Compound  Space group  Case  Theory  Remark  Result
single Ir adatom on monolayer WSe₂  -  -  r2SCAN+rVV10  this method missed its lab check on metal adatoms  E_b of the adatom relative to the free atom (negative = bound) -2.538 eV
AlN(10-10), with one NH2 on each top Al and one H on each top N  -  reaction N-H* + N-Ta(NH2)4* → (N)2Ta(NH2)3* + NH3 (condensation; following N-H* + TaCl5 → N-TaCl4* + HCl and then N-TaCl4* + NH3 → N-TaCl3(NH2)* + HCl and then N-TaCl3(NH2)* + NH3 → N-TaCl2(NH2)2* + HCl and then N-TaCl2(NH2)2* + NH3 → N-TaCl(NH2)3* + HCl and then N-TaCl(NH2)3* + NH3 → N-Ta(NH2)4* + HCl; the grafted Ta is bonded to one N of the surface), 0.93 nm² cell  transition-state theory on r2SCAN+rVV10  not checked against measurements; a surface group had already gained or lost an atom, unlike in the equation; the products lie above the transition state; the starting fragment isn't quite the equation's  log10(k/s⁻¹) from an intermediate at 100 °C 6.7; log10(k/s⁻¹) from an intermediate at 200 °C 8.0; log10(k/s⁻¹) from an intermediate at 300 °C 8.8; log10(k/s⁻¹) from an intermediate at 400 °C 9.4
SiH₃Cl adsorbed on the Si-terminated NbSi₂(101̄2) surface pre-covered by 9.1 Cl nm⁻²  -  surface cell area 1.53 nm²  optB88-vdW//rev-vdW-DF2  the same calculation in rev-vdW-DF2 missed its lab check on clean surfaces; the surface itself rearranges; the layer rearranges into a lower form than its reference; an adsorbed state may be short-lived; the layer has a lower arrangement that the search missed; the search may have missed a lower arrangement of the layer; may include a further rebuilding of the surface  E_ads (negative if bound) -0.39 eV
diamond (carbon)  -  carbon interstitial adjacent to arsenic on a lattice site, charge 0, spin 1/2, about Cs symmetry, nucleus: C with 4 C at 1.45 to 1.59 Å, 2.27 Å from the atom with the most spin, mean of 2 alike  r2SCAN on HSE06 geometries  its atoms moved far from the named sites  Voronoi spin population of the atom 0.029 electrons
an N vacancy with added 2 H near the interface of Si3N4 on the polar faces of GaN  -  1.4 Å into the amorphous Si3N4 from interface 2, the N face, (000-1), of GaN against Si3N4  HSE  one site in one model; the passivant doesn't stay bonded at the defect  M_tot (spin) for charge state +3 0.00 μ_B
an O vacancy with added H near the interface of amorphous HfO2 on amorphous InGaZnO4  -  2.0 Å into the amorphous InGaZnO4 from interface 2  r²SCAN  one site in one model; one charge is only metastable; the glass itself may hold the carrier; the passivant doesn't stay bonded at the defect; includes a wider rearrangement of the stack; its depth differs with its charge; the same calculation in HSE06 missed its lab check  E(+3/+2) − E_V, with E_V of amorphous InGaZnO₄ 2.47 eV; E(+3/+1) − E_V, with E_V of amorphous InGaZnO₄ 1.90 eV
diamond cubic Si  Fd-3m  Pt on Si's site next to S on Si's site, charge -2  r²SCAN  such values missed their lab check; one k-point can split like atoms by about 0.3 eV; the frozen core may make Si's shifts 10 to 20% too large  Si 2p binding-energy shift from the defect-free crystal in the initial-state approximation (average of 2 atoms 3.7 Å from the defect center) -0.35 eV; ΔE_B(Si 2p) w.r.t. perfect bulk (initial-state approx., 1 atom, 3.8 Å from defect center) -0.65 eV; initial-state Si 2p BE shift vs. pristine bulk (one atom at 3.9 Å from the defect center, lower-valued of 2 distinct environments there) -0.55 eV; initial-state Si 2p core-level binding energy shift relative to the pristine crystal for an atom 3.9 Å from the defect center (higher value of 2 inequivalent site types at that distance) -0.29 eV; Si 2p binding-energy shift from the defect-free crystal in the initial-state approximation (average of 2 atoms 4.2 Å from the defect center) -0.70 eV; ΔE_B(Si 2p) w.r.t. perfect bulk (initial-state approx., 1 atom, 4.3 Å from defect center) -0.71 eV
alpha-quartz silicon dioxide  -  nitrogen-on-oxygen substitution adjacent to a boron-on-silicon substitution, lowest-energy structure taken separately for each charge  r²SCAN  the spin is unsure; the supercell may bias an open shell's anisotropy; not checked against measurements  formation energy sensitivity to equibiaxial tensile strain in the (001) plane for the defect with charge 0, ∂E_form/∂ε 24 meV/%; dE_f/dε for uniaxial stress ∥ [100] (ε > 0 in tension, q = 0, min. over orientations) 0 meV/%; dE_f/dε for uniaxial stress ∥ [100] (ε > 0 in tension, q = 0, max. over orientations) 27 meV/%